We ran r2SCAN+D3(BJ) on monoclinic C$_{10}$H$_6$B$_2$F$_4$N$_4$ (space group C2/m, no. 12) and found that its shortest distance from H to its first shell of neighbours is 1.063 Å and its longest distance from H to its first shell of neighbours is 1.077 Å. When C4H9NO4Se (space group Pc) is calculated with r2SCAN+D3(BJ), the shortest distance from H to its first shell of neighbours is 1.024 Å and the longest distance from H to its first shell of neighbours is 1.092 Å.